DFT results

Formula	System	Theory	Remark	Result
AlH(CH3)2* → AlH(CH3)* + CH3* on I-precovered, Al-terminated Al3Ti(110) (6.4 I/nm²)	1.4 nm² cell	optB88-vdW//rev-vdW-DF2	the same calculation in rev-vdW-DF2 missed its lab check on clean surfaces' barriers; the surface itself rearranges; the layer rearranges into a lower form than its reference; an adsorbed state may be short-lived; the layer has a lower arrangement that the search missed; counts from the reactant's rearranged layer	E_a from the adsorbed reactant 0.58 eV
homogeneous gas reaction Si(CH3)4 + Cl → Si(CH2)(CH3)3 + HCl (abstraction by Cl)	-	PBE0-D3(BJ)//ωB97X-D3(BJ)	the same calculation in ωB97M-V missed its lab check on activation energies; the saddle lies below the separated products	298 K activation enthalpy for the doublet channel measured from the separated-reactant asymptote -35.2 kJ/mol